Simulation summary

## initially bare RuAl(110), after adsorbing 4.0 Cl per nm², reaction Cl(g) → Cl(surface), 1.00 nm² cell
RPBE//r2SCAN+rVV10 results
remark: r2SCAN+rVV10 missed its lab check; r2SCAN+rVV10's magnetism here may be an artefact
mean differential reaction energy over the range from zero to this coverage: -3.10 eV

## rearranged OH-bearing amorphous Al2O3 surface at an adsorbed HF coverage of 7.2 nm⁻², reaction HF(g) → HF(surface, split or whole), cell area 1.11 nm²
RPBE//r2SCAN+rVV10 results
remark: not checked against measurements; a rebuilt layer, which a real surface needn't reach; one patch of a glass that a learned potential made
mean differential reaction energy over the range from zero to this coverage: -0.88 eV
mean ΔE_rxn from 5.4 nm⁻² up to this coverage: -1.30 eV

## originally bare rutile-type TiO2(110) slab with 0.9 O nm⁻² removed and 2 Br added in place of each, reaction O(surface) + Br2(g) → 2 Br(surface) + 1/2 O2(g), cell area 1.15 nm²
rev-vdW-DF2//r2SCAN+rVV10 results
remark: not checked against measurements; a rebuilt layer, which a real surface needn't reach; sensitive to the slab's thickness
mean differential reaction energy over the range from zero to this coverage: 0.39 eV

## Mo(110) slab, initially bare, with Br surface coverage of 3.6 atoms per square nanometre, reaction Br(g) → Br(surface), cell area 0.84 nm²
RPBE//r2SCAN+rVV10 results
remark: r2SCAN+rVV10 missed its lab check
mean differential reaction energy over the range from zero to this coverage: -3.47 eV